TiCo2Al [P4/mmm] | PBEsol | density of states within about 0.4 eV of the Fermi level: 0.712 states/eV per atom
CsHg2 [Fd-3m], K substituting for Cs, 1 in 8 | PBE (remark: doubtful) | density of states within about 0.4 eV of the Fermi level: 0.696 states/eV per atom
Co3Ni2Cu3Al8 [Pmm2, #25] | PBEsol | density of states within about 0.4 eV of the Fermi level: 0.388 states/eV per atom | spin polarisation near the Fermi level: 3.71 % | largest spin moment on one atom: 0.425 μB
Heusler FeCo2Ge, Au-on-Co substitution, 1 out of 16 | PBE | density of states within about 0.4 eV of the Fermi level: 0.798 states/eV per atom | spin polarisation near the Fermi level: -49.94 % | net spin moment of the cell: 43.57 μB | largest spin moment on one atom: 2.882 μB